Calculated properties

Formula & Space group & Theory & Result & experiment \\
\hline
Mg6HfZr2In3 & #12 & r2SCAN meta-GGA & mass per unit volume 5.536 g/cm^3; average nearest-neighbor distance ⟨dNN⟩ 3.067 angstrom; unit-cell parameter a 10.92 angstrom; unit-cell edge length b 6.140 angstrom; c 7.620 angstrom; conventional unit cell angle β 92.07 degrees & - \\
Cs2AgCl & P4/mmm & HSE06 hybrid DFT & mass per unit volume 4.125 g/cm^3; average nearest-neighbor distance ⟨dNN⟩ 3.712 angstrom; unit-cell parameter a 4.293 angstrom; c 8.936 angstrom; ⟨dNN⟩ (Cl site, 8-fold coordination) 3.652 angstrom & - \\
Zn7Al & #225 & r2SCAN meta-GGA & mass per unit volume 6.893 g/cm^3; average nearest-neighbor distance ⟨dNN⟩ 2.743 angstrom; unit-cell parameter a 7.758 angstrom; ⟨dNN⟩ (Zn site, 12-fold coordination) 2.743 angstrom & - \\
Sr2STe & R3m & r2SCAN meta-GGA & mass per unit volume 4.258 g/cm^3; average nearest-neighbor distance ⟨dNN⟩ 3.136 angstrom; unit-cell parameter a 4.423 angstrom; c 23.13 angstrom; ⟨dNN⟩ (Sr site, 6-fold coordination) 3.203 angstrom & - \\
AuSn & #191 & r2SCAN meta-GGA & mass per unit volume 10.80 g/cm^3; average nearest-neighbor distance ⟨dNN⟩ 2.885 angstrom; unit-cell parameter a 6.143 angstrom; c 4.455 angstrom; ⟨dNN⟩ (Au site, 10-fold coordination) 2.982 angstrom & AuSn (NiAs type, P63/mmc): density 11.6 g/cm³ \\
Mg2Zn3Se3TeS & #8 & r2SCAN meta-GGA & mass per unit volume 4.340 g/cm^3; average nearest-neighbor distance ⟨dNN⟩ 2.457 angstrom; unit-cell parameter a 13.74 angstrom; unit-cell edge length b 4.096 angstrom; c 10.11 angstrom; conventional unit cell angle β 120.4 degrees & - \\
NaAlSi & #187 & r2SCAN meta-GGA & mass per unit volume 1.805 g/cm^3; average nearest-neighbor distance ⟨dNN⟩ 2.734 angstrom; unit-cell parameter a 4.167 angstrom; c 4.776 angstrom; ⟨dNN⟩ (Na site, 18-fold coordination) 3.649 angstrom & - \\
CaZnGa4O8 & #216 & r2SCAN meta-GGA & mass per unit volume 5.462 g/cm^3; average nearest-neighbor distance ⟨dNN⟩ 2.007 angstrom; unit-cell parameter a 8.541 angstrom; mean nearest-neighbour (NN) distance of zinc for a coordination number of 4 2.028 angstrom; mean nearest-neighbour (NN) distance of calcium for a coordination number of 4 2.121 angstrom & - \\
ZrSnO4 & #7 & r2SCAN meta-GGA & mass per unit volume 6.412 g/cm^3; average nearest-neighbor distance ⟨dNN⟩ 2.030 angstrom; unit-cell parameter a 5.160 angstrom; unit-cell edge length b 5.027 angstrom; c 5.489 angstrom; conventional unit cell angle β 94.87 degrees & - \\
Au3TaSeTe3 & #160 & r2SCAN meta-GGA & mass per unit volume 8.457 g/cm^3; average nearest-neighbor distance ⟨dNN⟩ 2.616 angstrom; unit-cell parameter a 8.716 angstrom; c 11.04 angstrom; ⟨dNN⟩ (Ta site, 10-fold coordination) 2.935 angstrom & - \\
RbAsCl3F & #1 & DFT (PBEsol) & mass per unit volume 2.631 g/cm^3; average nearest-neighbor distance ⟨dNN⟩ 2.320 angstrom; mean nearest-neighbour distance of Cl 2.377 angstrom & - \\
Sr2Ni2Ru2SiGe3 & #5 & r2SCAN meta-GGA & mass per unit volume 6.719 g/cm^3; average nearest-neighbor distance ⟨dNN⟩ 2.525 angstrom; unit-cell parameter a 5.745 angstrom; unit-cell edge length b 11.08 angstrom; c 5.750 angstrom; conventional unit cell angle β 90.15 degrees & - \\